DFT results

## SnGeAs4Te8 (space group C2/m)
PET-OMat-S (machine-learned potential) results
remark: doubtful: it includes the strain energy of another functional's geometry
mixing enthalpy with respect to R-3m GeAs2Te4 and R-3m SnAs2Te4: 2.302 meV per atom